According to DD-PBE0 on HSE06 geometries, the complex formed by a fluorine dopant on a carbon site and a vanadium dopant on a silicon site in 4H-silicon carbide (4H polytype, charge +2, spin 1, on the hexagonal site of C and the quasi-cubic site of Si, about C1 symmetry, nucleus: Si with 4 C at 1.87 to 1.90 Å, 3.14 Å from the atom with the most spin, mean of 2 alike) (remark: the isotropic part lacks core polarization) has an isotropic ²⁹Si hyperfine coupling a of -16.7 MHz and an axial ²⁹Si hyperfine coupling b (A∥ = a + 2b) of -1.25 MHz.
According to hybrid DFT (HSE06), the complex formed by substitutional selenium and substitutional zinc (Se_Si–Zn_Si) in Si (silicon) (charge +1, spin 1/2, about Cs symmetry, nucleus: Si with 4 Si at 2.35 to 2.36 Å, 3.8 Å from the atom with the most spin, mean of 2 alike, the lower in isotropic coupling's size of 2 such) (remark: probably depends on the cell's size; the isotropic part lacks core polarization) has an isotropic ²⁹Si hyperfine coupling a of -3.57 MHz and an axial ²⁹Si hyperfine coupling b (A∥ = a + 2b) of -2.46 MHz.